Calculated properties

[r2SCAN] (10-11)-oriented Mn3Sn2Ge surface (space group P6/mmm, No. 191), terminated by half a layer of Mn over Sn: γ_surf = 1.19 J/m^2
[r2SCAN] (112)-oriented Sr2Au4Ge3Si surface (space group P-4m2, No. 115), terminated by AuGe over Sr2Au2GeSi: γ_surf = 0.70 J/m^2